scandium tantalum nitride (ScTa$_3$N$_6$) (P2$_1$/m) was studied in r2SCAN meta-GGA, where its formation enthalpy equals -1.34 eV per atom.